amorphous 1:2:1 indium-gallium-zinc oxide, O atom (bonded to 3 Ga and 1 Zn; to 2 Ga and 1 Zn without the defect; 2.38 Å from the defect) at interstitial H (charge -1; as H on metal; nearest metals Ga at 1.6 Å, Zn at 2.1 Å, In at 2.8 Å, Zn at 3.0 Å and Zn at 3.2 Å) / LAK on r2SCAN geometries (remark: such values missed their lab check; a learned potential made the glass; usually not the lowest form at this charge) / quadrupole coupling C_Q of ¹⁷O: 2.14 MHz
surface reaction BHN(C(CH$_{3}$)(NCH$_{3}$))(CH$_{3}$)(ads) → Me-amd(ads) + BH(ads) on Ru(10$\bar{1}$1), Me-amd: N,N'-dimethylacetamidinate / optB88-vdW//rev-vdW-DF2 (remark: not checked against measurements) / reaction energy (each species adsorbed separately): -0.11 eV
Al(CH$_{3}$)$_{2}$Cl* → Al(CH$_{3}$)$_{2}$* + Cl* on the Al-terminated Ni$_{2}$Al$_{3}$(10$\bar{1}$1) surface / optB88-vdW//rev-vdW-DF2 (remark: this method puts whole depositions too far uphill) / reaction energy (each species adsorbed separately): -0.02 eV
wurtzite aluminium nitride (P6$_{3}$mc), boron–magnesium defect pair (B$_{\mathrm{Al}}$–Mg$_{\mathrm{Al}}$), charge +1, spin 1, about Cs symmetry, nucleus: N with 3 Al at 1.91 Å and 1 Mg at 2.35 Å, 5.21 Å from the atom with the most spin / r2SCAN on HSE06 geometries / quadrupole coupling eQVzz/h of ¹⁴N: 4.62 MHz / net spin on the atom (in its Voronoi cell): 0.580 electrons
amorphous In-Ga-Zn oxide (In:Ga:Zn = 4:2:3), O atom (neighbours Ga at 1.92 Å (which has 4 O), Zn at 1.94 Å (4 O), Ga at 1.98 Å (5 O), In at 2.63 Å (5 O); 3.35 Å from the defect) at an O vacancy (charge 0; the missing O was bonded to 2 In and 1 Ga; nearest metals Ga at 1.4 Å, In at 1.8 Å, In at 2.3 Å, Zn at 2.7 Å and Zn at 3.4 Å), 1 eV broadening, energy scale calibrated to ZnO's measured peak / r2SCAN with a full core hole (remark: such values missed their lab check; a learned potential made the glass) / onset of the O K-edge absorption (where the cross-section reaches 0.25 Mb): 532.30 eV / centroid of the O K-edge absorption (over 528 to 548 eV): 538.58 eV / peak energy of the O K-edge absorption (1st of 2 peaks): 534.8 eV / peak energy of the O K-edge absorption (2nd of 2 peaks): 538.3 eV
β-Si$_{3}$N$_{4}$(0001) with a mixed termination of 6.0 OH nm⁻² and 6.0 NH nm⁻², etch step (*N)2Si(OH)2 + H2O(g) → (*N)Si(OH)3 + *NH (H2O breaking the Si-N back bond; once the site has reacted with 1 H2O; the site also has a dative bond to *NH2), cell area 1.50 nm² / transition-state theory on HSE06-D3(BJ)//r2SCAN+rVV10 with a CCSD(T) cluster correction (remark: r2SCAN+rVV10 missed its lab check on barriers; a higher saddle may lie on the way; includes the relief of any strain from the step before; the surface is metastable, as it has a lower form) / log10 of the rate of crossing the barrier in s⁻¹ (from the gas at 1 Torr, per free site, 25 °C): -9.9 / log10 of the rate of crossing the barrier in s⁻¹ (from the gas at 1 Torr, per free site, 250 °C): -4.9 / log10 of the rate of crossing the barrier in s⁻¹ (from the gas at 1 Torr, per free site, 600 °C): -2.2 / log10 of the rate constant of crossing the barrier in s⁻¹ (from the adsorbed state, 25 °C): -9.5 / log10 of the rate constant of crossing the barrier in s⁻¹ (from the adsorbed state, 250 °C): -0.1 / log10 of the rate constant of crossing the barrier in s⁻¹ (from the adsorbed state, 600 °C): 4.9
zinc-blende GaSb (F-43m), Cr on Ga's site, net spin 3 μB at charge 0 and 4 μB at charge -1 / DD-r2SCAN (remark: may be a broken-symmetry spin state; from an extrapolated curve; such barriers missed their lab check, and real ones can be far lower) / classical capture barrier from the configuration-coordinate curves (electron capture at charge 0): 0.31 eV / classical capture barrier from the configuration-coordinate curves (hole capture at charge -1): 0.25 eV
SiO$_{2}$/Si$_{0.75}$Ge$_{0.25}$(001) strained to Si, Si dangling bond (backed by two Si and one Ge, a centre of the Pb family) near the interface, 0.9 Å into the Si0.75Ge0.25 from interface 1, total charge 0, reaction: Si-F + H2O → Si-OH + HF / r2SCAN+rVV10 + transition-state theory with a kT/h prefactor (remark: one path at one site in one model; the reactants have a lower arrangement; not checked against measurements) / log10 of the zero-point-corrected forward rate per second (at 125 °C): 3.0 / log10 of the zero-point-corrected forward rate per second (at 400 °C): 7.3
the reaction SiCl(CH3)3* → SiCl(CH3)2* + CH3* on Ni(111) / r2SCAN+rVV10//rev-vdW-DF2 (remark: the same calculation in rev-vdW-DF2 missed its lab check; a lower path, on which other bonds change too, may exist) / activation barrier from the adsorbed reactant: 1.46 eV / energy of the transition state relative to the gas-phase reactant: 0.77 eV
polar orthorhombic (Pca21) HfO$_{2}$ with Sc on 3.12% of the cation sites and P on 3.12% of the cation sites, fully relaxed Hf$_{30}$ScPO$_{64}$ supercell, one special quasi-random structure / DFT-LDA (remark: not checked against measurements) / Hill bulk modulus: 220 GPa / Hill shear modulus: 108 GPa
4H-carborundum, beryllium–phosphorus defect pair (Be$_{\mathrm{Si}}$–P$_{\mathrm{C}}$), 4H polytype, charge 0, spin 1/2, on the hexagonal site of Si and the quasi-cubic site of C, about C1 symmetry, nucleus: C with 1 Be at 1.81 Å and 3 Si at 1.85 to 1.86 Å, 2.95 Å from the atom with the most spin / DD-PBE0 on HSE06 geometries / isotropic ¹³C hyperfine coupling a: 11.3 MHz / axial ¹³C hyperfine coupling b (A∥ = a + 2b): 7.40 MHz / net spin on the atom (in its Voronoi cell): 0.070 electrons
indium on the silicon site near the interface of a-SiO$_{2}$ on a-InGaZnO$_{4}$, site in the amorphous SiO$_{2}$ film, 5.8 Å off interface 2, CN = 4 (O) / hybrid DFT (HSE06) (remark: one site in one model; this method missed its lab check) / isotropic O-17 hyperfine coupling of the atom with the most spin (charge state +2): -51.5 MHz
the transition state of the gas-phase protolysis Al(CH3CH(CH3)O)(CH3)2 + CH3C(O)OH → Al(CH3CH(CH3)O)(CH3C(O)O)(CH3) + CH4, singlet path / ωB97X-D3(BJ) / H-C distance (forming bond): 1.47 Å / H-C Mayer bond order (forming bond): 0.41
a-In-Ga-O (cation ratio In:Ga = 3:1), In atom (bonded to 6 O at 2.14 to 2.32 Å), undefected host, quenched structure no. 6 / DFT (r2SCAN) (remark: such values missed their lab check, which had only other elements; a learned potential made the glass) / quadrupole coupling C_Q of ¹¹⁵In: 127 MHz / field-gradient asymmetry η: 0.18
unsupported 8-cation-layer (011) slab cleaved from ferroelectric o-Hf$_{0.5}$Zr$_{0.5}$O$_{2}$ (Pca21), polar axis [001], Hf planes alternating with Zr planes, O → 2 F substitution at a coverage of 2 per 37 Å² on each surface / one-shot HSE06 on r2SCAN+rVV10 orbitals and geometries (remark: not checked against measurements; the bare film is only metastable) / change in ionisation energy from the bare film (from the bulk band edge, mean of both faces): 3.40 eV
β-Ga2O3 (C2/m), Be on Ga's site next to a vacancy of O, on the Ga site with 4 O neighbours at a mean 1.84 Å and the O site with 3 Ga neighbours at a mean 1.91 Å, net spin 1 μB at charge 0 and 0 μB at charge -1, in a metastable form at charge -1 / hybrid DFT (HSE06) (remark: one charge is never the lowest (negative U); from an extrapolated curve; such values missed their lab check) / relaxation energy (charge -1, from the geometry of charge 0): 1.23 eV / Huang Rhys factor (charge -1, from the geometry of charge 0): 44
Ag$_{3}$Sn intermetallic (Pmmn), D0a, b < c < a, uniaxial tension along [100], other stresses relaxed / DFT (r2SCAN) / transverse strain (perpendicular to the load and to [010], at 10% tensile strain): -5.0 % / transverse strain (perpendicular to the load and to [010], at 12.5% tensile strain): -7.0 %
F-43m InSb containing 9.0×10²⁰ cm⁻³ of Se_Sb defects (6.25% of Sb sites), neutral dopants in a periodic supercell, lattice constants fixed at the undoped r2SCAN+rVV10 values, without SOC / LAK on r2SCAN geometries (remark: not checked against measurements; the Fermi level is uncertain; the sampled k-points may miss some valleys) / Fermi level above the conduction band edge: 1.064 eV
clean wurtzite ZnO(10$\bar{1}$0), ordered monolayer of the carboxylic acid C13H23F3O2 (R-COOH → RCOO* + H*, R = 12,12,12-trifluorododecyl, H* on a surface anion), 2-molecule cell, 3.98 molecules/nm² / BEEF-vdW on rev-vdW-DF2 geometries (remark: not checked against measurements) / reaction energy per molecule (from the uncoated surface and the gas, negative if favourable): -2.67 eV
I-precovered Mo(321) (5.4 I per nm²) with adsorbed HI, supercell area of 1.11 nm² / rev-vdW-DF2 / net Bader charge on the adsorbate: -0.02 e / work function change on adsorption: 0.05 eV / highest harmonic wavenumber of the adsorbate: 2105 cm-1
amorphous MgSiO3, one N2 molecule, at one cell's bottleneck, in a ring of 3 Mg, 3 Si and 6 O atoms, centred 1.32 Å from the nearest atom of the undisturbed glass, closest contact N to Mg 2.33 Å / r2SCAN on r2SCAN+rVV10 geometries (remark: not checked against measurements; a learned potential made the glass; bonds of the glass change; a lower path may be missing; the top is approximate, as no saddle converged) / barrier to permeation (highest point of the easiest path through the glass, relative to the free gas): 3.60 eV / barrier to diffusion (highest point of the easiest path through the glass, relative to the lowest site): 3.27 eV
an extra Sn atom in silicon-rich hydrogenated amorphous silicon nitride (SiN:H) with 13% H, mean over cells' lowest sites / DFT (r2SCAN) (remark: not checked against measurements; the glass is a bond-switching model) / transition level above valence band (+2/0): 0.49 eV
amorphous Ga-Zn oxide (Ga:Zn = 1:2), O atom (bonded to 1 Ga and 2 Zn; 3.22 Å from the defect) at an O vacancy (charge +2; the missing O was bonded to 1 Ga and 2 Zn; nearest metals Zn at 2.4 Å, Ga at 2.4 Å, Zn at 3.0 Å, Zn at 3.2 Å and Zn at 3.5 Å) / LAK on r2SCAN geometries (remark: such values missed their lab check; a learned potential made the glass) / quadrupole coupling C_Q of ¹⁷O: 4.84 MHz
otherwise adsorbate-free InSb(110) surface, reaction H* + H* → H2(g) (recombinative desorption) at two top atoms that face each other across a trough (In-H and Sb-H), 1.80 nm² supercell / transition-state theory on HSE06-D3(BJ)//r2SCAN+rVV10 (remark: r2SCAN+rVV10 missed its lab check on barriers) / log10 of the rate constant of crossing the barrier in s⁻¹ (300 °C): 7.3 / log10 of the rate constant of crossing the barrier in s⁻¹ (400 °C): 8.1 / log10 of the rate constant of crossing the barrier in s⁻¹ (500 °C): 8.7